Calculated properties

amorphous Si3N4 with surface densities of 4.3 NH2 and 4.3 NH per nm², reaction [C2H3O2]* + Ti(NMe2)4 → NMe2* + [C2H3O2]Ti(NMe2)3 (Ti(NMe2)4 = tetrakis(dimethylamido)titanium) at a full inhibitor layer of acetic acid (bound by AcOH + NH2* → C2H3O2* + NH3; 4.3 per nm²), supercell area 1.16 nm², p_gas = 10 Pa / transition-state theory on optB88-vdW//r2SCAN+rVV10 (remark: not checked against measurements; its edge-sharing tetrahedra may be unusually reactive; one patch of a glass that a learned potential made; the slab has a lower form; with estimated vibrations) / log10 of the forward rate constant from the adsorbed state (s⁻¹) at 250 °C -18.9
gas-phase reaction AlH2 → AlH + H / a collision-limit estimate on PBE0-D3(BJ) (remark: not checked against measurements) / upper bound on log10(k∞/s⁻¹) at 200 °C -7.9 / upper bound on log10(k∞/s⁻¹) at 300 °C -3.9 / upper bound on log10(k∞/s⁻¹) at 400 °C -1.0
monoclinic arsenic telluride, lithium interstitial / DD-RSH-CAM (remark: a lower state may be missing; this method missed its lab check) / highest stable charge state 1 e / lower limit of the stable charge states 0.00 e
diamond cubic silicon in Fd-3m, divacancy, charge -1, spin 1/2, about Cs symmetry, nucleus: Si with 4 Si at 2.36 to 2.40 Å, 4.32 Å from the atom with the most spin, mean of 2 alike / DD-PBE0 on HSE06 geometries (remark: the ground state is unsure; may not be the lowest state of this charge; may be spin-contaminated; not the lowest state that a search found) / ∫(ρ↑ − ρ↓) dV over the atom's Voronoi cell 0.042 electrons
amorphous indium gallium oxide with an atomic In:Ga ratio of 1:1, O atom (neighbours In at 2.11 Å (which has 5 O), In at 2.21 Å (5 O), In at 2.21 Å (6 O), In at 2.34 Å (7 O); 2.97 Å from the defect) at an O vacancy holding two H (charge +1; as H2; the missing O was bonded to 1 In and 2 Ga; nearest metals Ga at 1.8 Å, In at 2.1 Å, Ga at 3.0 Å, Ga at 3.0 Å and Ga at 3.2 Å) / HSE06 on r2SCAN geometries (remark: not checked against measurements; a learned potential made the glass; it may ionize in a larger cell; this form is never the stable one in HSE06) / isotropic ¹⁷O hyperfine constant a_iso -90.0 MHz / oxygen-17 principal hyperfine parameter A of smallest magnitude -76.0 MHz / intermediate-magnitude ¹⁷O A-tensor principal component -77.0 MHz / principal ¹⁷O hyperfine coupling constant of largest magnitude -118 MHz
bare TiSi2(001) in the C54 phase, reaction Mo(MeCp)(CO)2(NO) → O* + C8H7MoNO2* (Mo(MeCp)(CO)2(NO) = dicarbonyl(methylcyclopentadienyl)(nitrosyl)molybdenum), supercell area 1.57 nm², p_gas = 10 Pa / transition-state theory on rev-vdW-DF2//r2SCAN+rVV10 (remark: this method missed its lab check on sticking probabilities; other bonds change too; the slab has a lower form) / log10 k_r (reverse reaction, k_r in s⁻¹) at 250 °C -12.7 / log10 γ (γ = reaction probability per collision) at 250 °C 0.0
polar orthorhombic (Pca21) Hf0.5Zr0.5O2 with Y on 6.25% of the cation sites and Ta on 6.25% of the cation sites, (001) film, +2% epitaxial strain, one Hf14Zr14Y2Ta2O64 SQS supercell / r2SCAN+rVV10 / mean Y charge state from Bader partitioning, positive for electron loss 2.26 e / mean Hf charge state from Bader partitioning, positive for electron loss 2.73 e / mean Zr charge state from Bader partitioning, positive for electron loss 2.69 e / mean Ta charge state from Bader partitioning, positive for electron loss 3.03 e / mean O charge state from Bader partitioning, positive for electron loss -1.35 e
titanium-doped ZrO2 in the polar Pca2_1 phase, Ti on 25% of cation sites, zero stress, single Zr24Ti8O64 SQS, single domain, axis 1 ∥ long axis, axis 3 ∥ P (fluorite reference) / GGA-PBEsol (remark: not checked against measurements; functionals disagree widely) / piezoelectric tensor component e33 -2.66 C/m²
O solute at the coincidence interface between Ru(0001) and Ti(0001), A = 1.01 nm² per solute, coincidence lattice of 16:13 surface meshes, azimuthal rotation 13.9°, Ti strained by 2.2% and 2.2% / GGA-PBEsol (remark: the same calculation in r2SCAN missed its lab check; an idealized interface, with no sites tried inside the Ti; a lower structure may exist; the conductor would break within itself first) / free-surface minus interface segregation energy per solute atom (Rice-Wang, negative = embrittling), with the solute on the Ti fracture surface -1.44 eV
the reaction SiHN(C(CH3)(NCH3))(CH3)* → Me-amd* + SiH* on Rh(111), Me-amd: N,N'-dimethylacetamidinate / harmonic transition-state theory on optB88-vdW//rev-vdW-DF2 (remark: the same calculation in rev-vdW-DF2 missed its lab check on barriers) / log10 of the forward rate constant in s⁻¹ at 200 °C 10.8 / log10 of the forward rate constant in s⁻¹ at 300 °C 11.2 / log10 of the forward rate constant in s⁻¹ at 400 °C 11.5 / 300 °C reverse rate constant per site at unit coverages, log10(k/s⁻¹) 9.3
monoclinic hafnium oxide, lanthanum dopant on a hafnium site, charge +1, spin 1, about C1 symmetry, nucleus: O with 1 O at 2.10 Å and 4 Hf at 2.20 to 2.45 Å, 2.1 Å from the atom with the most spin / r2SCAN on HSE06 geometries (remark: a lower, rearranged state exists) / e²qQ/h for ¹⁷O -6.43 MHz / ∫(ρ↑ − ρ↓) dV over the atom's Voronoi cell 0.418 electrons
bare TiN(100), reaction [C5H7O2]* + WCl5 → Cl* + [C5H7O2]WCl4* at a full inhibitor layer of acetylacetone (enol) (bound by Hacac → C5H7O2* + ½ H2; 3.4 per nm²), 1.78 nm² cell / r2SCAN+rVV10 / Bader atomic charge of the Ti atom taking part in the reaction, at the transition state 1.93 e / Bader atomic charge of the O atom taking part in the reaction, at the transition state -1.18 e / Bader atomic charge of the W atom taking part in the reaction, at the transition state 2.04 e / Bader atomic charge of the Cl atom taking part in the reaction, at the transition state -0.65 e
gas-phase dissociative ionization e⁻ + ZrCl3(NMe2) → ZrCl2(NMe2) + Cl⁺ + 2 e⁻ / ωB97M-V//ωB97X-D3(BJ) (remark: not checked against measurements) / 0 K thermochemical threshold energy 17.98 eV
O_i in a-Ga-Zn-O (Ga:Zn = 1:5), charge 0, as a peroxide ion, with O bonded to Zn at 1.90 Å, Zn at 1.97 Å, and O bonded to Zn at 2.07 Å, Zn at 2.08 Å / r²SCAN (remark: a learned potential made the glass) / internuclear separation of the bonded O–O pair 1.491 Å / highest harmonic frequency from a partial Hessian of the defect atoms only 827 cm⁻¹ / ⟨q_Bader⟩ of those O atoms -0.70 e
atomic chlorine adsorbed as a layer on Hf/N-terminated HfN(100), 1.03 nm² of surface per periodic cell / RPBE//rev-vdW-DF2 (remark: not checked against measurements; the program warned about an electronic state) / average formation energy per adsorbed species at 1.0 per square nanometre, relative to Cl2 in the gas phase -3.17 eV / average formation energy per adsorbed species at 1.9 per square nanometre, relative to Cl2 in the gas phase -3.11 eV / average formation energy per adsorbed species at 3.9 per square nanometre, relative to Cl2 in the gas phase -2.98 eV / average formation energy per adsorbed species at 4.9 per square nanometre, relative to Cl2 in the gas phase -2.94 eV / average formation energy per adsorbed species at 6.8 per square nanometre, relative to Cl2 in the gas phase -2.67 eV / average formation energy per adsorbed species at 7.8 per square nanometre, relative to Cl2 in the gas phase -2.63 eV
ZrO2 in the antipolar Pbca structure, dual-substituted on the cation sublattice with 6.25% Y and 6.25% Ta, σ = 0, single SQS configuration, Zr28Y2Ta2O64 / HSE06 on r2SCAN+rVV10 geometries (remark: not checked against measurements) / ΔE vs. Pca2_1 -7.7 meV per formula unit
LiHg3 in P63/mmc, r2SCAN structure / r²SCAN / ρλ along the a axis at constant λ 15.4 ×10⁻¹⁶ Ω m² / c-axis ρ₀λ figure of merit in the constant-mean-free-path approximation 10.4 ×10⁻¹⁶ Ω m² / resistivity × mean free path (constant MFP, based on direction-averaged conductivity) 13.3 ×10⁻¹⁶ Ω m²
bare Cu(111), reaction [C6H5S]* + Ru(EtCp)2 → EtCp* + [C6H5S]Ru(EtCp) (Ru(EtCp)2 = bis(ethylcyclopentadienyl)ruthenium) at a full inhibitor layer of benzenethiol (bound by PhSH → C6H5S* + ½ H2; 5.4 per nm²), 1.48 nm² cell, gas at 10 Pa / transition-state theory on rev-vdW-DF2//r2SCAN+rVV10 (remark: not checked against measurements; a surface atom is drawn up, over an unknown barrier; an inhibitor lifts off the surface, over an unknown barrier; an unconfirmed saddle; with estimated vibrations) / log10 of the forward rate constant from the adsorbed state (s⁻¹) at 250 °C -11.2
single gas-phase pair of neutral Se and Os atoms, lowest-energy state found, classical scattering from the repulsive branch, as a function of c.m. collision energy / scalar-relativistic PBE0 (remark: not checked against measurements) / diffusion cross section at 100 eV 4.72 Å² / diffusion cross section at 300 eV 3.11 Å² / diffusion cross section at 1000 eV 1.76 Å² / diffusion cross section at 3000 eV 0.982 Å²
dissociation of SiI3N(C(CH3)(NCH(CH3)2))(CH(CH3)2)* into iPr-amd* and SiI3* on Ni-terminated δ-Ni2Si(100) (b < a < c setting), iPr-amd: N,N'-diisopropylacetamidinate / optB88-vdW//rev-vdW-DF2 (remark: not checked against measurements; a lower, chelated state may have been missed) / reaction energy at infinite separation of the adsorbed species -1.86 eV
MoOBr3(ads) on β-Mo2N(001) (Mo/N-term.) / optB88-vdW//rev-vdW-DF2 (remark: the same calculation in rev-vdW-DF2 missed its lab check on binding energies) / harmonic Gibbs free energy of adsorption at 10 Pa and 200 °C -4.06 eV / harmonic Gibbs free energy of adsorption at 10 Pa and 300 °C -3.75 eV / harmonic Gibbs free energy of adsorption at 10 Pa and 400 °C -3.43 eV
the gas-phase dissociation MoMeCl → MoMe + Cl / CCSD(T)//ωB97X-D3(BJ) (remark: not checked against measurements) / bond dissociation energy at 0 K 4.00 eV
elementary step COOH* → CO2* + H* on the Si-terminated (011) surface of MnP-type RhSi (axes b < a < c) / rev-vdW-DF2 / breaking O-H bond distance at the TS 1.46 Å / ν_imag of the transition state (magnitude, slab frozen) 944 cm⁻¹ / net atomic Bader charges summed over the adsorbate in the transition state -0.82 e / ZPE difference between transition state and initial state -0.20 eV
gas-phase dissociative electron attachment e⁻ + MoO2(Me-amd) → MoO(Me-amd) + O⁻, Me-amd: N,N'-dimethylacetamidinato / ωB97M-V//ωB97X-D3(BJ) (remark: not checked against measurements) / 0 K thermochemical threshold energy 5.27 eV